DFT results

Formula; System; Theory; Remark; Favored charge state with the Fermi energy at the 4H-SiC VBM [e]; Lowest-formation-energy charge state at the 4H-SiC conduction band minimum [e]
O dangling bond (backed by one Si) near the interface of SiO2 on the polar faces of 4H-SiC; 3.3 Å from interface 1 on the amorphous SiO2 side, Si-face (0001) 4H-SiC/SiO2 interface; HSE06 hybrid DFT; "one site in one model; shallow levels aren't counted"; 0.00; -1